{"formula": "ruthenium aluminide", "sg": "Pm-3m", "case": "vacancy-mediated Mg diffusion, on the Ru sublattice, in a pair with one Ru vacancy", "xc": "r2SCAN meta-GGA", "QTAIM (Bader) net atomic charge of Mg at the saddle point [e]": 1.57, "Mg magnetic moment at the saddle point [μB]": 0.0, "saddle-point relaxation volume [Å³]": 8.1, "minimum Mg-Al distance at the transition state [Å]": 2.71, "minimum Mg-Ru distance at the transition state [Å]": 2.86}
{"formula": "amorphous SiO2 with 4.1 OH per nm²", "case": "band of the Si-O stretch of O bonded to Hf and Si (mixed with the motion of the slab's own bonds; Hf-O stretch of O bonded to Hf and Si; one mode per cell) at the reacting site after the step O-H* + HfCl4 → O-HfCl3* + HCl, 1.5 nm² cell", "xc": "GGA-PBEsol", "remark": "not checked against measurements; one small patch, and a learned potential made the glass; the product may have lower forms; rough, from few k-points", "IR band intensity per simulation cell (sum over both field directions parallel to the surface) [km/mol]": 510}